r2SCAN+rVV10 run on (OF2)(CF4) (space group Cm) finished: V/N = 12.8 A^3/atom
Eliashberg theory (on r2SCAN's linear response, with PBEsol's spin-orbit correction) run on TaReNiB2 (space group Imm2), spin-orbit: if heavy finished: superconducting critical temperature T_c (isotropic Migdal–Eliashberg, r2SCAN, with any spin–orbit coupling correction) = 0.0 K, anisotropic Eliashberg T_c (r2SCAN, with any spin-orbit correction) = 0.0 K, λ_ep (r2SCAN, with any SOC correction) = 0.15, r2SCAN logarithmically averaged phonon energy ħω_log, with the spin-orbit coupling correction if any = 24.1 meV, Sommerfeld constant from r2SCAN with any spin-orbit coupling correction included = 1.66 mJ/(mol K²), product λ⟨ω²⟩ of EPC constant and mean square phonon frequency in r2SCAN, with any SOC correction = 197 meV²
r2SCAN, from the Fermi surface run on Sn2BiSb4 (space group R-3m) finished: average unscreened plasma frequency = 8.45 eV
r2SCAN, harmonic run on Ti2Fe2Ir2ZnSi (space group R-3m), element: Zn finished: lowest optical phonon frequency ω_opt(Γ) in r2SCAN (< 0 if imaginary) = 133 cm⁻¹, ω_max(Γ) (r2SCAN, no LO-TO splitting) = 388 cm⁻¹, lowest r2SCAN phonon frequency at zone-boundary points q = G/2 (negative if imaginary) = 71 cm⁻¹, r²SCAN minimum phonon frequency (negative if imaginary, otherwise set to 0) = 0 cm⁻¹, highest frequency in the r²SCAN phonon dispersion = 429 cm⁻¹, avg. phonon freq. (DFT, r2SCAN) = 230 cm⁻¹
r2SCAN+rVV10 run on magnesium beryllium selenide MgBe2Se3 (space group Cc) finished: D_calc = 3.91 g/cm3, energy above the lowest-energy combination of other phases = 56 meV per atom, cohesive energy per atom = 4.01 eV atom⁻¹
DFT (r2SCAN) run on titanium beryllium silicide TiBeSi (space group Imma) finished: net magnetization = 0.00 μB/atom
r2SCAN+U run on niobium molybdenum oxide Nb3MoO8 (space group Cm) finished: formation energy per atom = -2.65 eV atom⁻¹
r2SCAN+DMFT at 600 K with no U on the anions and a fixed double counting, paramagnetic, from the conductivity under 0.5 eV run on AcVO3 (space group I4/mcm), double counting: fixed, bands: r2scan, kelvin: 600, wavelength: 5000 (remark: as a metal, which may be false) finished: plasma energy ħω_p from σ_1(ω) below 0.5 eV in dynamical mean-field theory = 2.37 eV
DFT (r2SCAN) run on hafnium titanium carbide Hf2TiC3 (space group P-3m1) finished: V/N = 11.7 A^3/atom
PBEsol+U+V run on Fe2W3O8 (space group Cc), element: Fe finished: average Hubbard interaction ⟨U⟩ by the linear-response (LR) method = 7.43 eV, mean linear-response V (metal–ligand) = 1.07 eV, d-state share of the valence band edge calculated with PBEsol+U+V = 73 %
Boltzmann equation in the hybrid HSE06 run on Rb2Si2O5 (space group R-3), temperature: 300 finished: average phonon broadening relative to mode frequency at 300 K from the BTE with the HSE06 hybrid functional = 9.69 %
DFT (r2SCAN) run on SmNiP (space group P63/mmc), (0001) surface, no spin finished: surface energy σ = 1.78 J/m^2